DFT results

tetragonal hafnium silicon selenide (HfSiSe) (P4/nmm, tetragonal), r2SCAN structure / PBEsol + Boltzmann transport with a constant mean free path (remark: the same calculation in r2SCAN missed its lab check; so anisotropic that a polycrystal's value can lie far from the mean) / weak-field ordinary Hall coefficient at 295 K with the magnetic field along the a axis -30.9 ×10⁻¹⁰ m³/C / R_H (ordinary, B → 0, B ∥ c, T = 295 K, negative if electron-like) 1.65 ×10⁻¹⁰ m³/C / direction-averaged ordinary low-field Hall coefficient R_H at 295 K (negative for electrons) -20.1 ×10⁻¹⁰ m³/C
reaction Cu(acac)2* → Cu(acac)* + acac* on Al-terminated θ-CuAl2(001) precovered with 5.5 C2H5 per nm², 1.83 nm² cell, acac: acetylacetonate / harmonic transition-state theory on rev-vdW-DF2 (remark: this method missed its lab check on clean surfaces' barriers; the surface itself rearranges; it may split as it lands; the layer rearranges into a higher form than its reference, and a lower one may exist; getting through the layer probably has a higher barrier; may be too fast, as any rise to the separated fragments isn't counted) / log10(k_1/s⁻¹), forward step, T = 200 °C 9.5 / log10(k_1/s⁻¹), forward step, T = 300 °C 9.5 / log10(k_1/s⁻¹), forward step, T = 400 °C 9.5
the reaction SiCl2I* → SiCl2* + I* on Si-terminated C49-TiSi2(021) (axes a < c < b) / optB88-vdW//rev-vdW-DF2 (remark: not checked against measurements; the surface itself rearranges; a bond is so stretched that an adsorbate may be little more than its pieces) / ΔE_rxn (species adsorbed separately) -0.68 eV
the gas-phase ion-pair formation e⁻ + HfOBr2 → HfOBr⁺ + Br⁻ + e⁻ / ωB97M-V//ωB97X-D3(BJ) (remark: not checked against measurements) / thermochemical threshold at 0 K 8.66 eV
AlN(10-10), with one OH on each top Al and one H on each top N, after replacing 6.5 OH per nm² by F, reaction OH(surface) + HF(g) → F(surface) + H2O(g), 0.93 nm² cell / rev-vdW-DF2//r2SCAN+rVV10 (remark: not checked against measurements; the starting surface has a lower form) / mean reaction energy between zero coverage and this coverage -0.43 eV / ΔE_r averaged over the coverage interval starting at 4.3 nm⁻² and ending at this coverage -0.44 eV
a-SiO₂ with an OH site density of 4.1 sites/nm², reaction [C2H3O2]* + MoO2Cl2 → Cl* + [C2H3O2]MoO2Cl at a full inhibitor layer of acetic acid (bound by AcOH + OH* → C2H3O2* + H2O; 3.4 per nm²), 1.45 nm² cell / r2SCAN+rVV10 (remark: not checked against measurements; one patch of a glass that a learned potential made; the by-product is still bonded; the slab has a lower form) / ΔE (separated reactants → intermediate with by-product still attached) 0.22 eV
H₂O uptake by the [MoO₂F₂(OH)]⁻ anion in aqueous solution yielding the [MoO₃F₂(H₂O)]²⁻ dianion and H⁺ / LC-ωPBE-D3(BJ)/SMD//B3LYP-D4 with no outer waters and a literature proton hydration energy (remark: the same calculation in ωB97M-V/SMD missed its lab check; the method's mean absolute error on like measurements is 4.1 log units) / pK_a at 25 °C 14.6
amorphous In-Ga-Zn-O (In:Ga:Zn = 2:2:1), In atom (bonded to 6 O at 2.09 to 2.44 Å), defect-free, quenched sample 7 / r2SCAN with semicore states (remark: such values missed their lab check, which had only other elements; a learned potential made the glass) / ¹¹⁵In quadrupolar coupling constant C_Q -263 MHz
adsorbed CH₃CNHCH₃ on the Ni-terminated (100) surface of δ-Ni₂Si (axis convention b < a < c) / optB88-vdW//rev-vdW-DF2 (remark: the same calculation in rev-vdW-DF2 missed its lab check) / energy of formation from CH₄(g), NH₃(g) and H₂(g) 2.16 eV
aqueous conversion of [Ru(C4H4O6)(H2O)3] (octahedral, singlet, ligand bound by 1 alcohol OH and 2 carboxyl O, protonated at alcohol O and coordinated alcohol O) to [Ru(C4H4O6)(H2O)5] (octahedral, singlet, ligand bound by 1 carboxyl O, protonated at alcohol O ×2), balanced by liquid water; ligand, in any protonation state: L-tartrate / LC-ωPBE-D3(BJ)/SMD//B3LYP-D4 with no outer waters (remark: not checked against measurements) / ΔG°(25 °C) 9.8 kJ/mol
4H-silicon carbide, interstitial fluorine atom adjacent to fluorine on the carbon site, 4H polytype, charge +1, spin 1/2, on the quasi-cubic site of C, about C1 symmetry, nucleus: Si with 1 F at 1.80 Å and 3 C at 1.83 to 1.85 Å, 3.63 Å from the atom with the most spin / r2SCAN on HSE06 geometries (remark: probably depends on the cell's size) / local spin population from Voronoi analysis 0.130 electrons
non-crystalline InGaZnO₄ formed by cooling at 270 kelvin per picosecond, In atom (neighbours O at 2.11, 2.19, 2.21, 2.23 and 2.41 Å; H at 1.76 Å; nearest metal Ga at 3.01 Å; 1.76 Å from the defect) at interstitial H (charge -1; as H on metal; nearest metals In at 1.8 Å, In at 2.8 Å, Zn at 3.1 Å, Ga at 3.1 Å and Zn at 3.3 Å) / DFT-r2SCAN (remark: such values missed their lab check, which had only other elements; a learned potential made the glass; usually not the lowest form at this charge) / ¹¹⁵In quadrupolar coupling constant C_Q -320 MHz / electric-field-gradient (EFG) asymmetry η 0.21
the reaction RuOF4* + SiH3* → RuOF3* + SiH3F* on Ru(0001) / harmonic transition-state theory on RPBE//rev-vdW-DF2 (remark: only an estimate, as no saddle converged; a reactant or product has no intact minimum) / log10 of the forward rate coefficient in s⁻¹ per surface site at 200 °C, for unit coverages of the reactants 7.1 / log10 of the forward rate coefficient in s⁻¹ per surface site at 300 °C, for unit coverages of the reactants 8.2 / log10 of the forward rate coefficient in s⁻¹ per surface site at 400 °C, for unit coverages of the reactants 8.9
RhCl₃ adsorption on Si-terminated MnP-type RhSi(011), axes ordered b < a < c / rev-vdW-DF2 (remark: some starts fell apart, so it may be short-lived) / nearest-neighbour Rh_ads–Si_surf distance 2.23 angstrom / shortest Rh-Rh bond length at the adsorbate/surface interface 2.72 angstrom / nearest-neighbour Cl_ads–Rh_surf distance 2.57 angstrom / nearest-neighbour Cl_ads–Si_surf distance 2.16 angstrom / maximum Rh-Cl bond length within the adsorbate 2.73 angstrom
orthorhombic YPdSi (Pmmn, orthorhombic), r2SCAN structure, axes a < c < b / PBEsol + Boltzmann transport with a constant mean free path (remark: the same calculation in r2SCAN missed its lab check; a component's sign depends on the scattering that is assumed; so anisotropic that a polycrystal's value can lie far from the mean) / weak-field ordinary Hall coefficient at 295 K with the magnetic field along the a axis -1.66 ×10⁻¹⁰ m³/C / ordinary Hall coefficient for B ∥ b and ω_cτ ≪ 1 at 295 K (R_H < 0 for electrons) 9.90 ×10⁻¹⁰ m³/C / R_H (ordinary, B → 0, B ∥ c, T = 295 K, negative if electron-like) 4.02 ×10⁻¹⁰ m³/C / direction-averaged ordinary low-field Hall coefficient R_H at 295 K (negative for electrons) 4.08 ×10⁻¹⁰ m³/C
gaseous CrI3, name: chromium triiodide / CCSD(T)//ωB97X-D3(BJ) (remark: not checked against measurements; includes a large, rough spin-orbit shift) / vertical ionisation energy (VIE) 9.03 eV